DFT results

| Compound | Space group | Method | Softest optical mode frequency at q = 0 (negative if unstable) [cm⁻¹] |
|---|---|---|---|
| MgTlAsCl6 | P312 | rVV10+SOC | 34.34 |